First-principles data

Within PBEsol at r²SCAN's lattice, a vacancy of O next to interstitial H in cubic Sc2O3 in Ia-3 (charge -1, C1 symmetry) is found to have a H–Sc separation averaged over 2 neighbours of the defect's hydrogen atom (80-site supercell, single-k-point sampling) of 2.015 angstrom.